Compound; System; Method; Remark; Base-10 logarithm of the TiN(100)-to-Al2O3 uptake rate ratio at 150 °C
pristine TiN(100) against an amorphous Al2O3 surface carrying 7.2 OH groups per nm²; initial uptake of W(CO)6 with no inhibitor, precursor gas at 10 Pa; transition-state theory on r2SCAN+rVV10 (no better than guessing on published processes); "this method missed its lab check on sticking probabilities; first steps on ideal surfaces, not a film's selectivity; one patch of a glass that a learned potential made; the slab has a lower form; this approach missed its lab check on selectivity"; 11.9